Computed values

At the r²SCAN level, LaVO4 (lanthanum vanadium oxide) in P4/nbm shows a formation energy per atom of -3.22 eV atom⁻¹.
According to r²SCAN, the (001) surface of Fe4Pd4Ni in I4/mmm (7.2 Å film) has a magnetization M of 1.64 Bohr magnetons per atom.
At the GGA-PBEsol level, Sc6MgZnO2 (scandium magnesium zinc oxide) in Fm-3m shows a formation energy per atom of -1.38 eV atom⁻¹.
According to MACE-MPA-0+D3(BJ) (machine-learned potential), Hg2TeO4 in P2/c has a Hill-averaged shear modulus GH of 7.85 GPa, a VRH-averaged elastic modulus E of 21.49 GPa, a maximum zone-centre vibrational frequency of the computational cell of 770.2 1/cm and a Voigt-Reuss-Hill Poisson ratio ν_VRH of 0.370.
According to r²SCAN, a (100) slab of MnCo3 intermetallic in I4/mmm (film 5.2 angstroms in thickness) has a workfunction of 4.42 eV.
According to r²SCAN, a neutral Cu-on-Au antisite defect (next to 3 Bi, 2 Cu and 3 Sn) in Au2Cu2Sn3Bi intermetallic in P3m1 (32-atom supercell) has an average outward displacement of the defect's nearest neighbors of -0.080 Å and a maximum displacement of a host atom from its unrelaxed position of 0.115 Å.
At the WC level, WMo4Rh5 in P4/mmm shows a DOS within ~0.4 eV of EF of 0.648 states/eV per atom.
According to GGA-PBEsol, a neutral Pd vacancy defect (next to 10 Mg) in SrMg9Pd3 intermetallic in P-1 (26-atom supercell) has an average outward displacement of the defect's nearest neighbors of 0.059 Å and a maximum displacement of a host atom from its unrelaxed position of 0.144 Å.
According to GGA-PBEsol, a (100)-oriented slab of ZrTiAs (zirconium titanium arsenide) (about 8 Å thick, with tantalum in place of the outermost titanium) has a DOS within ~0.2 eV of EF of 0.873 states/eV per atom.
At the DFT-LDA level, a two-dimensional structure of Sb2S3 in P2_1/m (3 layers thick) shows an E_vac − E_VBM of 5.12 eV.
According to GGA-PBEsol, a (110) slab of Ba3O2 (barium oxide) in I4_1md (film 8.2 angstroms in thickness) has a workfunction of 2.01 eV.
At the GGA-PBEsol level, Bi at the Sb position (10-fold site) in Ni5Sb2 (nickel antimonide) in P-1 (1 out of 8) shows an energy of substitution of 1.08 eV.
At the GGA-PBEsol level, C substituting for N in Zr5Al3N in P63/mcm (1 in 4) shows an energy of substitution of 2.09 eV.
At the r²SCAN level, a (10-10) slab of Ti6ZnAs2 (titanium zinc arsenide) in P-62m (film 5.9 angstroms in thickness) shows a mean nearest-neighbour distance of 2.574 Å, a slab thickness between the outermost nuclei of 4.222 Å and a shortest interatomic distance d_min of 2.532 Å.
According to HSE, a neutral Ti vacancy defect in TiTaNb2N4 (titanium tantalum niobium nitride) in P4mm (pure-element reservoirs, 32-atom supercell) (remark: doubtful: it includes the strain energy of another functional's geometry) has a defect formation energy of 2.09 eV.
At the optB86b-vdW level, the (001) surface of PdAu2Al6 in Immm (6.3 Å film) shows a workfunction of 4.67 eV.
At the HSE level, La2Pt4AgGa3 intermetallic in P-4m2 shows a calculated band gap Eg of 0.00 eV.
According to rVV10, GaInSeTe in P6_3mc has a volume of 31.3 Å³ per atom.
At the HISS level, a (100) slab of BaCuSnSb (barium copper tin antimonide) in Cmcm (film 11.8 angstroms in thickness) shows a workfunction of 3.40 eV.
According to HSE, Cl at the S position (next to 2 Ac, 1 La and 3 Rb) in Rb2AcLaS4 (rubidium actinium lanthanum sulfide) in P2/m (1 out of 16) has a calculated widest gap in the density of states around EF of 3.496 eV and a calculated HOMO-LUMO gap of 0.000 eV.
At the BEEF-vdW level, Bi at the P position in Ag3PS4 in Pmn2_1 (1 out of 4) (remark: doubtful: it includes the strain energy of another functional's geometry) shows an energy of substitution of 1.52 eV.
According to GGA-PBEsol, a (10-10) slab of MnNi3Ga2 intermetallic in P-3m1 (film 10.5 angstroms in thickness) has a DOS within ~0.2 eV of EF of 0.620 states/eV per atom, a DOS spin polarization near EF of -22.01 % and a largest on-site spin moment of 3.325 Bohr magnetons.
At the PET-OMat-S+D3(BJ) (machine-learned potential) level, Se at the Sb position (site 1 of 6) in Al3In5As2Sb6 in Pm (1 out of 12) shows an energy of substitution of -0.58 eV.
At the GAM level, the (110) surface of Mg3HfNi4 in P4/mmm (4.3 Å film) shows a workfunction of 3.49 eV.
In the lab, Zn2SiO4 (willemite, R-3) shows a band gap of 5.4 eV. At the GW (G₀W₀@r²SCAN) level, Zn2SiO4-V in Imma shows a calculated widest gap in the density of states around EF of 4.667 eV and a calculated HOMO-LUMO gap of 4.667 eV.
At the GGA-PBEsol level, a (10-10) slab of Mg3Y3IrPt2 intermetallic in P-62m (film 18.9 angstroms in thickness) shows a workfunction of 3.19 eV.
At the r²SCAN level, a neutral Sn vacancy (site 1 of 3) in Sn3Ge3Se5Te in P3m1 (36-atom cell, from the pure elements) shows a defect formation energy of 1.02 eV.
According to r²SCAN+rVV10, a (11-20) slab of PdNi3In6 intermetallic in P3m1 (film 8.8 angstroms in thickness) (remark: doubtful: it includes the strain energy of another functional's geometry) has a surface formation energy of 1.25 J/m².
At the HISS level, a (11-20) slab of BaAlSnH (barium aluminum tin hydride) in P3m1 (film 11.4 angstroms in thickness) shows an E_vac − E_VBM of 4.10 eV.
At the r²SCAN-L level, a (100)-oriented slab of Mg2ScSn3 intermetallic (~9 Å thick ({110} of the parent tetragonal lattice), outermost Mg replaced by In) shows a DOS within ~0.2 eV of EF of 0.531 states/eV per atom.
At the r²SCAN+rVV10 level, a neutral Tc-on-Cl antisite defect in TcF2Cl2 in Cmmm (pure-element reservoirs, 30-atom supercell) shows a defect formation energy of 2.87 eV.
According to HISS, Ca2Pd3AuGa4 intermetallic in P-4m2 has a DOS within ~0.4 eV of EF of 0.415 states/eV per atom.